Computed values

indium substituting for silicon near the interface of amorphous SiO₂ on amorphous InGaZnO₄, model 2, 0.3 Å into the amorphous SiO2 from interface 1, at a site bonded to 4 O, Fermi level at the VBM of amorphous InGaZnO4, against tetragonal In and Si | HISS (remark: one site in one model; a hybrid's energy for a metal is a doubtful reference; not checked against measurements) | defect formation energy in charge state 0 6.77 eV | defect formation energy in charge state -1 7.99 eV
near-interface V_O, amorphous Al₂O₃ on 1L MoS₂, 3.8 Å into the amorphous Al2O3 from interface 2, at a site bonded to 3 Al, Fermi level at the VBM of monolayer MoS2, against O2 molecules | HISS (remark: one site in one model; not converged with the cell's size; not checked against measurements) | defect formation energy in charge state +1 4.11 eV
H_ad on the Si-terminated TaSi₂(101̄2) slab already carrying 5.2 Cl adatoms per nm², 1.53 nm² cell | RPBE//rev-vdW-DF2 (remark: the same calculation in rev-vdW-DF2 missed its lab check on clean surfaces) | formation energy referenced to gas-phase H₂ -0.20 eV | change in adsorption energy relative to the clean surface (positive = weaker binding) 0.01 eV
Al(N(CH₃)₂)Cl* on Al/Ru-terminated RuAl(110) | r2SCAN+rVV10//rev-vdW-DF2 (remark: the same calculation in rev-vdW-DF2 missed its lab check; the slab's lower magnetic state isn't used) | formation energy relative to Al(s), CH₄(g), NH₃(g), HCl(g) and H₂(g) -1.65 eV